| Formula | Space group | Case | Theory | Remark | Result |
|---|---|---|---|---|---|
| H guest atoms at the symmetric (20-21)[1-210] tilt boundary of hcp Ru | - | 1.39 solute atoms per nm² | RPBE | the same calculation in r2SCAN missed its lab check | ΔE_seg of the lowest-energy segregation site vs. the most stable bulk Ru site (negative = favourable) -0.23 eV |
| the reaction AlH(CH3)Cl* → Al(CH3)Cl* + H* on Al/Rh-terminated RhAl(110) | - | - | rev-vdW-DF2 | this method puts whole depositions too far uphill | reaction energy with each species adsorbed separately 0.02 eV |
| Ir(Mo) Σ11 (113)/[1-10] symmetric tilt grain boundary, fcc Ir host with Mo at the boundary | - | substituting for Ir 1.3 Å from the boundary plane, one solute atom per 0.86 nm² | r2SCAN meta-GGA | this method missed its lab check | E_seg relative to a substitutional site in bulk Ir (negative if bound) 0.06 eV |
| amorphous InGaZnO4 with a low mass density of 5.53 g cm⁻³ | - | O atom (bonded to 2 In and 1 Zn at 1.93 to 2.05 Å), defect-free, quenched sample 7 | r2SCAN meta-GGA | such values missed their lab check; a learned potential made the glass | NQCC C_Q for ¹⁷O 5.62 MHz; quadrupolar asymmetry parameter η_Q 0.41 |
| perovskite compound SrTiO3 | - | (001) film at +1% biaxial strain, space group Ima2 | r2SCAN+rVV10 | not checked against measurements | calculated E_g 2.50 eV |
| elemental silicon-I | - | helium interstitial migration, path: the lowest for long-range travel, charge 0 | r2SCAN meta-GGA | - | E_mig 0.75 eV |
| 2 ML of pseudomorphic Ru on Cu(111) | - | - | GGA-PBEsol | the added element's arrangement is assumed | electron work function 5.07 eV |
| disordered RuO2 layer on Ru(0001), with 3.8 OH per nm² (a model of ruthenium's native oxide) | - | reaction HfCl4 → HfCl3* + Cl* at a full inhibitor layer of acetylacetone (enol) (bound by Hacac + OH* → C5H7O2* + H2O; 2.5 per nm²), 1.57 nm² cell, gas at 10 Pa | transition-state theory on optB88-vdW//r2SCAN+rVV10 | not checked against measurements; its electronic state is in doubt; one patch of a glass that a learned potential made; the product can fall back, so it assumes a further step that takes 1 s; with estimated vibrations | log10 of the net rate per site in s⁻¹ at 150 °C, for this reaction in the absence of competing ones -1.2; log10 of the net rate per site in s⁻¹ at 250 °C, for this reaction in the absence of competing ones -1.0; log10 of the net rate per site in s⁻¹ at 350 °C, for this reaction in the absence of competing ones -2.0 |
| cubic yttrium sesquioxide | Ia-3 | Al_{Y}, on the 8a site with 6 O neighbours at a mean 2.28 Å | HSE06 hybrid DFT | this charge state isn't settled | nearest-neighbour distance d_NN of Al (neighbour: O), charge +4 1.75 Å; off-center displacement of Al (charge state +4) 0.74 Å; nearest-neighbour distance d_NN of Al (neighbour: O), charge +3 1.76 Å; off-center displacement of Al (charge state +3) 0.65 Å; nearest-neighbour distance d_NN of Al (neighbour: O), charge +2 1.78 Å; off-center displacement of Al (charge state +2) 0.60 Å |
| the aqueous cleavage of the Si-N bond of Si(NHSiH3)2(OH)-NHSiH3 (a cluster model of silicon nitride) by H3PO4 | - | 3 further explicit waters, etchant at 1 mol/L, associative path | r2SCAN-D4/SMD//B3LYP-D4 | this method missed its lab check; the vibrations don't confirm a saddle | first transition-state free energy referenced to the reactants at infinite separation (silicon–oxygen bond formation, 25 °C) 41.1 kJ mol⁻¹ |
| diamond-cubic germanium | Fd-3m | S_{Ge}, neutral, 1e20 defects/cm³ | HSE06 (partly with r2SCAN force constants) + T-matrix and Boltzmann transport | the same calculation in r2SCAN missed its lab check; rough, as its electronic state depends on the k-points; the force constants are rough | κ_L (300 K, defect mass perturbation only) 60.9 W/m·K; LTC at room temperature with the defect modelled solely by changes in interatomic force constants 32.6 W/m·K |
| Pt substituting for one Mo atom 2.3 Å beneath the stepped Mo(321) surface | - | - | rev-vdW-DF2 | this method missed its lab check on pure metals | Pt_Mo defect formation energy with chemical potentials from solid Pt and solid Mo 0.68 eV; seg. energy (ref. like site at depth 4.0 Å, negative favors this site) 0.41 eV |